formula	space group	system	method	remark	result
cubic CrIr3	Pm-3m	+2.25% shear strain between [110] and [001]	OFR2	-	net magnetic moment 0.31 μB/atom
rhombohedral Ba6Ni5O15	R32	at 6 GPa	PBEsol	-	volume 12.9 Å³/atom
KBa2O6Br	Fm-3m	-	PBEsol	without LO-TO splitting	highest zone-center phonon frequency 682 cm-1
trigonal IrMo2O6	P-3m1	-	SevenNet-l3i5 (machine-learned potential)	not the ground state; doubtful: it relaxed to a cell whose proportions differ from the given one's by over 8%	elastic constant C44 95.49 GPa; Poisson's ratio (Hill average) 0.391; longitudinal speed of sound in a polycrystal 6.874 km/s; transverse speed of sound in a polycrystal 2.906 km/s; elastic Debye temperature 443.9 K